Computed values

1. tantalum pentoxide (Ta2O5) (space group Cmmm, orthorhombic), ε_[001] = -2.4%, uniaxial: PBE min. optical phonon freq. at Γ (imag. as negative) -142.2 cm⁻¹, ⟨ε_∞⟩ 5.322; vs measured: unstrained Ta2O5 (phase not stated): electronic permittivity = 4.84 (from refractive index squared)
2. Sn2Si3Ge5 (space group I-4m2): PBEsol min. optical phonon freq. at Γ (imag. as negative) 40.32 cm⁻¹
3. zinc blende gallium antimonide (space group F-43m, cubic), (111) in-plane biaxial strain of -1.5%: PBE min. optical phonon freq. at Γ (imag. as negative) 214.7 cm⁻¹
4. HfSiN2 (space group P-6m2, hexagonal): PET-OMat-S (machine-learned potential) min. optical phonon freq. at Γ (imag. as negative) 126.0 cm⁻¹
5. Y3NTe3 (space group P-62m, hexagonal): PET-OMat-S (machine-learned potential) min. optical phonon freq. at Γ (imag. as negative) 61.59 cm⁻¹
6. CsRbMnH6 (space group F-43m): PBEsol (remark: doubtful) min. optical phonon freq. at Γ (imag. as negative) 60.57 cm⁻¹
7. ferroelectric lithium niobate: r2SCAN min. optical phonon freq. at Γ (imag. as negative) 156.2 cm⁻¹, ⟨ε_∞⟩ 4.902, long-wavelength refractive index n_∞ averaged over polarisation directions 2.214, birefringence n_∥ − n_⊥ relative to the optic axis -0.057; vs measured: electronic permittivity = 4.5 (single crystal, at 1060 nm, square of refractive index at 1.06 um), refractive index = 2.286 (single crystal, n0), size of the birefringence = 0.09 (single crystal, at 589 nm)
8. magnesium cadmium zinc oxide Mg2CdZnO4 (space group Cm, monoclinic): MACE-MPA-0 (machine-learned potential) min. optical phonon freq. at Γ (imag. as negative) 69.32 cm⁻¹
9. beta-tin germanium (space group I4_1/amd, tetragonal): PBE min. optical phonon freq. at Γ (imag. as negative) 67.84 cm⁻¹
10. Sb2SeTe2, ultrathin sheet: WC min. optical phonon freq. at Γ (imag. as negative) 49.64 cm⁻¹
11. HfMoCN (space group P3m1, trigonal): MACE-MPA-0 (machine-learned potential) (remark: doubtful: it relaxed to a cell whose proportions differ from the given one's by over 8%) min. optical phonon freq. at Γ (imag. as negative) 105.8 cm⁻¹
12. diniobium carbide (Nb2C) (space group P-3m1, trigonal), (0001) in-plane biaxial strain of +0.5%: PBEsol min. optical phonon freq. at Γ (imag. as negative) 154.1 cm⁻¹